TiZn$_{2}$Al (space group P4/mmm), (110) surface | DFT (r2SCAN) | WF 4.21 eV
SrY2Se4 (space group Pnma) | r2SCAN+rVV10 | hydrogenic donor binding energy 43.1 meV | donor Bohr radius 10.7 Å | effective static dielectric constant seen by a point charge 15.5
W$_{31}$Cd (space group Fm$\bar{3}$m) | DFT (LDA) | mass per unit volume 19.48 g/cm^3 | decomposition energy (negative if stable) 68 meV/atom | density of states at the Fermi energy 0.45 per eV per atom
K$_{2}$WSe$_{4}$ (potassium tetraselenotungstate) (space group Pnma), (001) surface | r2SCAN+rVV10 | ionization potential 4.90 eV